First-principles data

triclinic Sr4AgScTe2O12 (P-1) by r2SCAN meta-GGA => K0 130 GPa
CsHf3ZrN5 (P63mc) by r2SCAN+rVV10 => K0 173 GPa